Calculated properties

| compound | symmetry | method | remark | formation energy [eV atom⁻¹] |
|---|---|---|---|---|
| TiZrGe2As2 | P4mm | RPA@r2SCAN | doubtful: it includes the strain energy of another functional's geometry | -0.66 |
| Sc2ZrTe4 | Cmmm | PET-OMat-S (machine-learned potential) | - | -1.11 |
| Sn3C | R-3m | rVV10 | doubtful: it includes the strain energy of another functional's geometry | 0.54 |
| TaPt2S2Se4 | P3m1 | HSE06 | doubtful: it includes the strain energy of another functional's geometry | -0.62 |
| CsNa2As | R3m | r²SCAN | - | -0.49 |
| MgBe4S2Se3 | Imm2 | PBEsol | - | -0.94 |
| boron monoselenide | R-3m | HSE06+D3(BJ) | doubtful: it includes the strain energy of another functional's geometry | -0.24 |
| Na2CuPS4 | I-4 | HSE06 | - | -0.78 |
| Sc3Pd2Mg | P4/mmm | HSE06 | doubtful: it includes the strain energy of another functional's geometry | -0.71 |
| CaRhNiPb2 | I-4m2 | LDA | - | -0.15 |
| Hf2V4CN5 | P3m1 | HSE06 | doubtful: it includes the strain energy of another functional's geometry | -1.09 |
| Si5Ge | I-4m2 | HSE06 | doubtful: it includes the strain energy of another functional's geometry | 0.01 |
| TiCu3Al4 | P4/mmm | PBEsol | - | -0.23 |
| oxide argyrodite Li6PO5Br | - | SOGGA | - | -2.18 |
| Ca6Se5 | C2/m | PBEsol | - | -1.82 |
| Zr3RhCu2Al3 | P-62m | LDA | - | -0.62 |
| HfTa3Pd2Si4 | Cm | r²SCAN | - | -0.68 |
| Y2CN2O2 | P-3m1 | RPA@r2SCAN | - | -2.36 |
| CdCu4 | I4/m | AM05 | - | 0.06 |
| CdTl4P4S | R3m | PBEsol | - | 0.06 |
| InGaAlP3 | Cc | MACE-MPA-0 (machine-learned potential) | - | -0.42 |
| Y2HfN3 | P-3m1 | HSE06 | - | -1.85 |
| Zn2SnSe4 | I-4 | LDA | - | -0.50 |
| CsPSO2 | Immm | r²SCAN | - | -1.77 |
| SrCu2In2 | I4/mmm | AM05 | - | -0.17 |
| In3Ga2AlSb6 | C222 | WC | - | -0.09 |
| GaZrCN | R3m | MACE-MPA-0 (machine-learned potential) | - | -0.39 |
| Ti2Ru3IrAl2 | P4/mmm | PBEsol | - | -0.81 |
| ordered HgS0.75Te0.25 | Amm2 | HSE06 | - | -0.19 |
| Sc2TaNbGe2 | P-4m2 | revTPSS | - | -0.70 |
| MgCdPbZnSe4 | I-4 | rSCAN | doubtful: it includes the strain energy of another functional's geometry | -0.84 |
| Ga3Al2AsSb4 | R3m | PET-OMAD-S (machine-learned potential) | - | -0.14 |